## Ti4BaO9 (Pmmn, orthorhombic)
r2SCAN meta-GGA results
smallest commensurate supercell area on 4H-SiC(0001) with strain ≤ 2%: 246 Å²
misfit strain for the best simple match to 4H-SiC(0001): 18.7 %

## Hf4GaC2 (Cmcm)
r2SCAN meta-GGA results
smallest commensurate supercell area on 4H-SiC(0001) with strain ≤ 2%: 156 Å²
misfit strain for the best simple match to 4H-SiC(0001): 8.7 %